Simulation summary

DFT (r2SCAN) predicts that Pt2NiCo (P-6m2, no. 187) (remark: doubtful: it includes the strain energy of another functional's geometry) has a formation energy of -0.05 eV per atom.
hybrid DFT (HSE06) gives TiBi (P213) (on the lattice of ZrBi) a calculated band gap of 0.00 eV.
PET-OMAD-S (machine-learned potential) gives ZrAl4GeS10 (Amm2, no. 38) (-1% biaxial strain in the (100) plane) a volume of 20.2 Å³ per atom.
r²SCAN+D3(BJ) gives GeBi6Te10 (R-3m, no. 166) a calculated band gap of 0.78 eV.